DFT results

We ran PBE0-D3(BJ) on the gas-phase reaction Ti(MeCp)(OiPr)3 → Ti(MeCp)H(OiPr)2 + Me2CO and found that its imaginary frequency of the transition state (absolute value) is 211 cm^-1, its C-H distance of the breaking bond at the TS is 1.908 Å, its Ti-O distance of the breaking bond at the TS is 2.552 Å and its forming Ti-H bond length in the transition state is 1.743 Å.

When the isolated neutral S–Co diatomic system (lowest electronic state found, relative to the separate atoms) is calculated with scalar-relativistic CCSD(T) (remark: not checked against measurements), the E_int at R = 0.6 Å is 483.5 eV, the E_int at R = 0.7 Å is 275.1 eV, the E_int at R = 0.8 Å is 154.1 eV, the E_int at R = 0.9 Å is 89.41 eV, the E_int at R = 1 Å is 54.02 eV and the E_int at R = 1.1 Å is 33.14 eV.